First-principles data

crystal & case & theory & remark & thermochemical threshold E$_{th}$(0 K) [eV] \\
\hline
gas-phase dissociative electron attachment e⁻ + NbCl5(NCMe) → NbCl4(NCMe)⁻ (rearranged) + Cl & NCMe: acetonitrile & B2GP-PLYP-D3(BJ)//ωB97X-D3(BJ) & not checked against measurements; a ground state's spin is unsure & 0.45 \\
the gas-phase dissociative electron attachment e⁻ + SeMe(NiPr2) → SeMe⁻ + NiPr2 & - & r²SCAN-D4//ωB97X-D3(BJ) & not checked against measurements & 0.08 \\
gas-phase dissociative electron attachment e⁻ + GaCl2(hfac) → GaCl(hfac)⁻ + Cl & hfac: hexafluoroacetylacetonato & ωB97M-V//ωB97X-D3(BJ) & not checked against measurements & 1.15 \\
the gas-phase ion-pair formation e⁻ + BMe3(PMe3) → BMe2(PMe3)⁺ + CH3⁻ + e⁻ & - & B2GP-PLYP-D3(BJ)//ωB97X-D3(BJ) & not checked against measurements & 8.31 \\
gas-phase dissociative electron attachment e⁻ + GeH3(OtBu) → GeH3⁻ + OtBu & - & CCSD(T)//ωB97X-D3(BJ) & not checked against measurements & 2.22 \\
the gas-phase ion-pair formation e⁻ + GeCl2(OEt) → GeCl(OEt)⁺ + Cl⁻ + e⁻ & - & CCSD(T)//ωB97X-D3(BJ) & not checked against measurements & 7.85 \\
gas-phase ion-pair formation e⁻ + In(MeCp)Me → In(MeCp)⁺ + CH3⁻ + e⁻ & - & CCSD(T)//ωB97X-D3(BJ) & not checked against measurements; a structure keeps a stray imaginary mode & 7.73 \\
the gas-phase dissociative ionization e⁻ + SiCl(NMe2) → SiCl + NMe2⁺ (rearranged) + 2 e⁻ & - & r²SCAN-D4//ωB97X-D3(BJ) & not checked against measurements & 9.80 \\
gas-phase dissociative ionization e⁻ + Zr(tBu)(OMe)3 → Zr(OMe)3 + tBu⁺ + 2 e⁻ & - & PBE0-D3(BJ)//ωB97X-D3(BJ) & not checked against measurements & 9.20 \\
gas-phase ion-pair formation e⁻ + Ru(NMe2)3 → Ru(NMe2)2⁻ + NMe2⁺ (rearranged) + e⁻ & - & r²SCAN-D4//ωB97X-D3(BJ) & not checked against measurements; a ground state's spin is unsure & 8.15 \\
gas-phase dissociative electron attachment e⁻ + TeMe(OtBu) → TeMe + OtBu⁻ & - & r²SCAN-D4//ωB97X-D3(BJ) & not checked against measurements & 0.32 \\
gas-phase dissociative ionization e⁻ + CrO2Et2 → Cr(O)Et2 + O⁺ + 2 e⁻ & - & B2GP-PLYP-D3(BJ)//ωB97X-D3(BJ) & not checked against measurements; the double hybrid and the other functionals disagree; spin-contaminated & 20.26 \\
the gas-phase ion-pair formation e⁻ + GaMePh → GaMe⁺ + Ph⁻ + e⁻ & - & CCSD(T)//ωB97X-D3(BJ) & not checked against measurements & 8.65 \\
gas-phase ion-pair dissociation e⁻ + ZrCl$_3$(O$_2$CH) → ZrCl$_2$(O$_2$CH)⁺ + Cl⁻ + e⁻ & - & CCSD(T)//ωB97X-D3(BJ) & not checked against measurements & 8.25 \\
gas-phase dissociative electron attachment e⁻ + SnCl3(OMe) → SnCl3 + OCH3⁻ & - & CCSD(T)//ωB97X-D3(BJ) & not checked against measurements & 1.68 \\
the gas-phase dissociative ionization e⁻ + SbMe2(NEtMe) → SbMe2 + NEtMe⁺ (rearranged) + 2 e⁻ & - & ωB97M-V//ωB97X-D3(BJ) & not checked against measurements & 7.38 \\
gas-phase dissociative attachment (e + MoCl$_5$(NH$_2$) → NH$_2$⁻ + MoCl$_5$) & - & CCSD(T)//ωB97X-D3(BJ) & not checked against measurements; some of this molecule's thresholds have a large triples correction & 0.90 \\
gas-phase ion-pair formation e⁻ + MgCp2(NH3) → MgCp2⁻ + NH3⁺ + e⁻ & - & B2GP-PLYP-D3(BJ)//ωB97X-D3(BJ) & not checked against measurements & 10.73 \\
gas-phase ion-pair formation e⁻ + Fe(cod) → Fe⁻ + cod⁺ + e⁻ & cod: 1,5-cyclooctadiene & B2GP-PLYP-D3(BJ)//ωB97X-D3(BJ) & not checked against measurements & 8.89 \\
gas-phase ion-pair formation e⁻ + CuCp(C2H4) → Cu(C2H4)⁺ + Cp⁻ + e⁻ & - & CCSD(T)//ωB97X-D3(BJ) & not checked against measurements & 8.32 \\
gas-phase dissociative electron attachment e⁻ + Si(NMe2)2(OMe) → Si(NMe2)2 + OCH3⁻ & - & CCSD(T)//ωB97X-D3(BJ) & not checked against measurements & 1.38 \\
gas-phase dissociative ionization e⁻ + LaCp2H → LaCp2⁺ + H + 2 e⁻ & - & PBE0-D3(BJ)//ωB97X-D3(BJ) & not checked against measurements & 7.38 \\
gas-phase dissociative attachment (e + Fe(CO)$_3$(PF$_3$) → PF$_3$ + Fe(CO)$_3$⁻) & - & ωB97M-V//ωB97X-D3(BJ) & not checked against measurements; a ground state's spin is unsure & -0.06 \\
gas-phase dissociative ionization e⁻ + MnCp(C2Me2)(CO) → Mn(C2Me2)(CO)⁺ + Cp + 2 e⁻ & C2Me2: 2-butyne & B2GP-PLYP-D3(BJ)//ωB97X-D3(BJ) & not checked against measurements; a ground state's spin is unsure; spin-contaminated & 9.13 \\